DFT results

## reaction CHCC* → CCC* + H* on Si-terminated ZrSi2(021) (axes c < a < b)
RPBE//rev-vdW-DF2 results
remark: not checked against measurements
surface reaction energy ΔE, each adsorbate in its own cell: 0.48 eV

## a-Si3N4 with an areal density of 4.3 per nm² for NH2 and 4.3 per nm² for NH, reaction N-H* + HfCl4 → N-HfCl3* + HCl at a full inhibitor layer of 1,2,4-triazole (bound by triazole + NH2* → C2H2N3* + NH3; 3.4 per nm²), less one molecule per cell,, supercell area of 1.16 nm²
HSE06-D3(BJ)//r2SCAN+rVV10 results
remark: not checked against measurements; its edge-sharing tetrahedra may be unusually reactive; one patch of a glass that a learned potential made; the slab has a lower form
reaction energy before product desorption, relative to the separated reactants: 0.06 eV
overall energy change of reaction from isolated reactants to isolated products: 0.33 eV